DFT results

Task: estimate the MACE-MPA-0 (machine-learned potential) result for Sc₃GaO₆ (space group R32) (R32 order with 38% unlike pairs).
Answer: ΔE relative to the R3 configuration 0.316 meV per atom

Task: estimate the PBE+rVV10L+U result for CdMnTi₂O₆ (space group R3̄) (R-3 order with 0% unlike pairs) (remark: not the ground state; doubtful: it includes the strain energy of another functional's geometry).
Answer: ΔE relative to the R3 configuration 0.681 meV per atom

Q: What does MACE-MPA-0+D3(BJ) (machine-learned potential) give for Ga3ScO6 (space group R-3) (R-3 order with 29% unlike pairs)?
A: The ΔE relative to the R3 configuration is 0.771 meV per atom.

Q: What does r2SCAN0 give for In₃GaO₆ (space group R3̄) (R-3 order with 12% unlike pairs) (remark: doubtful: it includes the strain energy of another functional's geometry)?
A: The ΔE relative to the R3 configuration is 9.630 meV per atom.

Q: What does DFT (PBEsol) give for InGa₃O₆ (space group R32)?
A: The ΔE relative to the R3 configuration is 25.97 meV per atom.

Q: What does DFT-LDA give for Mg₂TiSiO₆ (space group R3̄) (R-3 order with 100% unlike pairs) (remark: doubtful: it includes the strain energy of another functional's geometry)?
A: The ΔE relative to the R3 configuration is 9.546 meV per atom.

Q: What does PW91 give for In₃ScO₆ (space group R3̄) (R-3 order with 12% unlike pairs) (remark: doubtful: it includes the strain energy of another functional's geometry)?
A: The ΔE relative to the R3 configuration is -6.454 meV per atom.